{"compound": "clean (10-10) surface of GaN", "system": "surface Ga atom (bonded to 3 N, and to F of the adsorbate; 0.1 Å above the adsorbate-free surface's top heavy atom; one of 2 alike) beside reacted SF6 (split into F3S (on N), F (on N) and 2 × F (on Ga)), adsorbed at a surface density of 1.01 × 10¹⁴ per cm²", "method": "HSE06 ΔSCF on r²SCAN+rVV10 geometries", "remark": "its lab check passed, but had no case like this; its calibration, in a metal, may not carry over; other products may be lower", "Ga 2p3/2 core-level binding energy (CLBE, from the surface's pre-adsorption vacuum level, aligned to one measured peak) [eV]": 1122.01}